Simulation summary

[r2SCAN meta-GGA] DyTaO4 (dysprosium tantalum oxide) (space group P2/c, No. 13), (0 1 0) slab, t_film = 5.4 Å (remark: not the ground state): ionisation energy = 6.1 eV
[r2SCAN meta-GGA] RbIn4I5, (100) film, about 11 Å thick ({310} on the underlying cubic axes): ionisation energy = 4.8 eV
[PBEsol+D3] GaSF (space group Pnnm, No. 58), two-dimensional crystal, 2L: ionisation energy = 8.6 eV
[HSE12s] SiAsS, point defect Vac_Si⁰ in a sheet, 36 atoms per supercell: ionisation energy = 6.0 eV
[HSEsol] MgCu4P2 (magnesium copper phosphide) (space group P4_2/mnm, No. 136), (0 0 1) slab, t_film = 3.7 Å: ionisation energy = 4.7 eV
[DFT (PBEsol)] Cs2GeSeTe (space group P21/m), (010) surface, 4.4 Å film: ionisation energy = 3.0 eV
[DFT (PBEsol)] Ag3PSe4 (space group Pmn2_1, No. 31), (1 0 0) slab, t_film = 7.8 Å: ionisation energy = 5.4 eV
[AM05] TiSn3S2Se6, Te substituting for S (next to 2 Sn and 1 Ti) in a sheet, 12.5% Te: ionisation energy = 5.9 eV
[r2SCAN meta-GGA] At2Br, two-dimensional crystal: ionisation energy = 6.2 eV
[r2SCAN meta-GGA] Sc2InN3 (space group P4/nmm), (100) surface, 9.6 Å film: ionisation energy = 3.6 eV
[HSE06 hybrid DFT] VPt3S2Se6, point defect Rh_Pt (site 3 of 3) in a sheet, 16.7% Rh substitution: ionisation energy = 5.9 eV
[HSE06 hybrid DFT] YAgSnTe3 (yttrium silver tin telluride) (space group P2_1/m, No. 11), (1 0 0) slab, t_film = 8.5 Å: ionisation energy = 4.6 eV
[DFT (PBEsol)] CsI4 (cesium iodide) (space group P2_1/c, No. 14), (0 0 1) slab, t_film = 20.4 Å: ionisation energy = 5.5 eV
[HSE06 hybrid DFT] MgGeN2 (space group I-42d, No. 122), (1 1 0) slab, t_film = 5.0 Å: ionisation energy = 5.8 eV
[SCAN+rVV10] BeZn2Se2Te (space group P3m1, No. 156), (11-20) slab, t_film = 9.9 Å: ionisation energy = 5.8 eV
[DFT (PBEsol)] GeSi5 (space group P2_1/m, No. 11), (0 0 1) slab, slab thickness 9.5 Å, H-passivated: ionisation energy = 4.7 eV
[r²SCAN+D3(BJ)-ATM] MgZnTe2 (space group Pna21), (010) surface, 4.4 Å film: ionisation energy = 6.1 eV
[TASK] RbSiH3 (space group P21/m), (100) surface, 13.8 Å film: ionisation energy = 4.5 eV
[r2SCAN meta-GGA] Sr2Sc2O5 (space group C2/m), (010) surface, 6.2 Å film: ionisation energy = 4.3 eV
[HSE06 hybrid DFT] RbSb2 (rubidium antimonide) (space group C2/m, No. 12), (1 1 0) slab, t_film = 4.0 Å (remark: doubtful: the k-mesh, or the interpolation on it, may be too coarse): ionisation energy = 3.4 eV
[vdW-DF2] La2SeF2Cl2 (space group R-3m, No. 166), two-dimensional crystal, 2L: ionisation energy = 6.8 eV
[DFT (PBEsol)] GaAl2BN4 (space group I-4), (100) surface, 10.6 Å film (remark: doubtful: a missing or small moment may come from starting with too little spin, or none): ionisation energy = 5.9 eV
[rVV10] BiGaSnTe (bismuth gallium tin telluride) (space group R3m, No. 160), two-dimensional crystal, 1L (remark: doubtful): ionisation energy = 4.3 eV
[TM] CaZnAs (calcium zinc arsenide) (space group C2/m, No. 12), (0 1 0) slab, t_film = 8.4 Å: ionisation energy = 3.3 eV